## m-hafnium oxide, Al-F pair (AlHf–FO), charge +1, spin 1/2, on the O site with 3 Hf at a mean 2.08 Å, about C1 symmetry, nucleus: Hf with 7 O at 2.02 to 2.28 Å, 2.12 Å from the atom with the most spin
DD-PBE0 on HSE06 geometries results
remark: a lower, rearranged state exists; the isotropic part lacks core polarization
A_iso(¹⁷⁷Hf): -21.7 MHz
axial hyperfine constant b of hafnium-177 with A∥ = a + 2b: -0.78 MHz